Task: estimate the ωB97M-V with measured sublimation enthalpies result for the reaction Ni(Me-amd)2(g) + BH3(g) → Ni(s) + BH2N(C(CH3)(NCH3))(CH3)(g) + HMe-amd(g) (HMe-amd: N,N'-dimethylacetamidine, Me-amd: N,N'-dimethylacetamidinate) (remark: this method missed its lab check).
Answer: ΔH(298 K) of reaction -2.87 eV